When an N atom (in C2H6N; bonded to 2 C, and to 2 Mo of the surface) of the adsorbed product of the step Ti(NMe2)4 → Ti(NMe2)3* + NMe2* on clean Mo(110) (adsorbed at a surface density of 0.89 × 10¹⁴ per cm²) is calculated with r2SCAN on r2SCAN+rVV10 geometries (remark: the product may have lower forms), the Bader charge of N (ground state) is -1.23 e, the Bader charge of N (with the core hole, counting its charge) is -1.19 e and the adsorbate's gain of Bader electrons with the core hole (which overstates the charge transfer) is 0.60.
When a substitutional Bi impurity at the Si site in alpha-quartz silicon dioxide [P3221, trigonal] (net spin moment: 1 μB for charge 0, 0 μB for charge -1) is calculated with r2SCAN (remark: such energies were too low in their lab check), the vertical emission energy if radiative (electron capture at charge 0) is 2.92 eV, the vertical photoionization energy (electron release from charge -1) is 5.38 eV, the vertical emission energy if radiative (hole capture at charge -1) is 1.23 eV and the vertical photoionization energy (hole release from charge 0) is 3.69 eV.
When an O vacancy in amorphous InGaZnO4 of low density (5.24 g/cm³) (mean over sites) is calculated with HSE06 (relaxed in HSE06) + transition-state theory with r2SCAN prefactors (remark: a learned potential made the glass; not checked against measurements), the log10 of the lowest-barrier hop's rate per second (charge +2, the vacancy moves, at 100 °C) is 3.6, the log10 of the lowest-barrier hop's rate per second (charge +2, the vacancy moves, at 250 °C) is 6.3 and the log10 of the lowest-barrier hop's rate per second (charge +2, the vacancy moves, at 400 °C) is 7.8.
We ran PBEsol at r2SCAN's lattice on a complex of a substitutional Si impurity at the Hf site and a substitutional Sn impurity at the Hf site in monoclinic hafnium dioxide [P21/c, monoclinic] (charge state -2, C1 symmetry) (remark: the structure may be metastable in r2SCAN) and found that its mean distance from Si to 3 O neighbours (for the defect's Si) is 1.663 Å.
When the dissociation of MoF4Cl into MoF4 and Cl in the gas phase is calculated with B2GP-PLYP-D3(BJ)//ωB97X-D3(BJ) (remark: not checked against measurements), the bond dissociation energy at 0 K is 2.68 eV.
We ran ωB97M-V without VV10//ωB97X-D3(BJ) on gaseous WO(OH)2 (name: dihydroxooxotungsten) (remark: not checked against measurements) and found that its mean static electronic polarizability is 8.21 Å³.
We ran scalar-relativistic r2SCAN on an isolated neutral Be–Rh atom pair (lowest electronic state identified) and found that its energy of the next electron configuration found above the lowest (0.125 Å apart) is 0.47 eV, its energy of the next electron configuration found above the lowest (0.15 Å apart) is 0.51 eV, its energy of the next electron configuration found above the lowest (0.2 Å apart) is 0.60 eV, its energy of the next electron configuration found above the lowest (1.2 Å apart) is 0.26 eV, its energy of the next electron configuration found above the lowest (1.3 Å apart) is 0.39 eV and its energy of the next electron configuration found above the lowest (1.4 Å apart) is 0.66 eV.
We ran rev-vdW-DF2 on Al(CH3CH(CH2)CH3)2(CH2CHCH2) adsorbed on Al/Rh-terminated RhAl(110) (remark: a bond is so stretched that an adsorbate may be little more than its pieces) and found that its zero-point energy change on adsorption is 0 eV, its net Bader charge on the adsorbate is 0.23 e, its work function change on adsorption (one adsorbate per 1.77 nm²) is -0.35 eV and its highest harmonic wavenumber of the adsorbate is 3098 cm-1.
When Ru(Me-amd)(CO) adsorbed on Ru(0001) precovered with 9.8 O per nm² (1.02 nm² cell, Me-amd: N,N'-dimethylacetamidinate) is calculated with RPBE//rev-vdW-DF2 (remark: the same calculation in rev-vdW-DF2 missed its lab check on clean surfaces; it binds differently on the clean surface), the change in adsorption energy from the clean surface (positive if weaker) is 1.07 eV.
We ran LDA on zirconium-doped wurtzite GaN (6.25% of the cation sites) with 2.08% compensating cation vacancies (zero pressure, single Ga44Zr3N48 SQS realization, lowest switching path found with all atoms free to move independently, 48 f.u.) (remark: not checked against measurements) and found that its switching barrier is 103.3 meV per formula unit.
We ran r2SCAN-D4//ωB97X-D3(BJ) on the dissociation of NbOCl into NbCl and O in the gas phase (remark: not checked against measurements) and found that its bond dissociation energy at 0 K is 7.54 eV.
When the reaction SiMe3(NHSiMe3) → hmds* + H* (by N-H scission, opening one of the surface's Si-N bonds; SiMe3(NHSiMe3) = hexamethyldisilazane) on NH2/NH-terminated amorphous Si3N4 (4.3 NH2/nm², 4.3 NH/nm²) (cell footprint 1.16 nm², gas pressure set to 10 Pa) is calculated with transition-state theory on rev-vdW-DF2//r2SCAN+rVV10 (remark: this method missed its lab check on sticking probabilities; its edge-sharing tetrahedra may be unusually reactive; one patch of a glass that a learned potential made; the saddle covers only part of the step; the slab has a lower form; with estimated vibrations), the log10 of the rate constant of the reaction from the adsorbed state in s⁻¹ (250 °C) is -9.1.
We ran r2SCAN+rVV10//rev-vdW-DF2 on the reaction 2 Ni(CH2CHCH2)Cp(g) + SiHCl3(g) + 3 H2(g) → Ni2Si(s) + 2 CpH(g) + 2 CH3CHCH2(g) + 3 HCl(g) (remark: this method missed its lab check, putting depositions too far uphill) and found that its electronic reaction energy is -1.21 eV, its reaction free energy with each gas at 1 bar (200 °C) is -1.96 eV, its reaction free energy with each gas at 1 bar (300 °C) is -2.19 eV and its reaction free energy with each gas at 1 bar (400 °C) is -2.39 eV.
We ran PBE0-D3(BJ)//ωB97X-D3(BJ) on the reaction InFI2(g) + e⁻ → InI2(g) + F⁻(g) (remark: not checked against measurements) and found that its thermochemical threshold energy at 0 K is 1.05 eV.
We ran RPBE//r2SCAN+rVV10 on the reaction BCl3 → BCl2* + Cl* (dissociative adsorption) on bare Ir(111) (1.02 nm² cell) (remark: r2SCAN+rVV10 missed its lab check on barriers) and found that its activation barrier (from the adsorbed state) is 0.09 eV, its transition-state energy (relative to the separated reactants) is 0.30 eV, its reverse barrier is 0.32 eV and its overall barrier (largest rise from any state to a later one) is 0.30 eV.
When a substitutional Cr impurity at the Si site in 4H-carborundum [P63mc, hexagonal] (4H polytype, charge 0, spin 1, on the quasi-cubic site of Si, about C3v symmetry, nucleus: C with 4 Si at 1.88 to 1.89 Å, 3.64 Å from the atom with the most spin, mean of 6 alike) is calculated with HSE06, the isotropic ¹³C hyperfine coupling a is 0.28 MHz, the axial ¹³C hyperfine coupling b (A∥ = a + 2b) is 0.47 MHz and the net spin on the atom (in its Voronoi cell) is 0.000 electrons.